WRu2Ge [P4/mmm, tetragonal] / HSE / min. optical phonon freq. at Γ (imag. as negative) 104.9 1/cm
Cd4HgSeTe4 [R3m] / Stillinger-Weber (force field) / min. optical phonon freq. at Γ (imag. as negative) 27.69 1/cm
NbRuSi [P-6m2, hexagonal] / HSE / min. optical phonon freq. at Γ (imag. as negative) 134.7 1/cm
Cu2HgTiSe4 [I-42m] / r²SCAN / min. optical phonon freq. at Γ (imag. as negative) 34.89 1/cm
Sr2AlNbO6 [Fm-3m, cubic], biaxial ε∥ = +3%, (111) plane / GGA-PBEsol / min. optical phonon freq. at Γ (imag. as negative) -44.52 1/cm
NbW4Mo [C2/m], at 2 GPa / PET-OMAD-S (machine-learned potential) / min. optical phonon freq. at Γ (imag. as negative) 146.1 1/cm
RbAgTe [P63/mmc, hexagonal] / r²SCAN / min. optical phonon freq. at Γ (imag. as negative) 36.63 1/cm
CdIn4P4Se [R3m], +1.2% shear strain between [1-100] and [11-20] / r²SCAN / min. optical phonon freq. at Γ (imag. as negative) 32.61 1/cm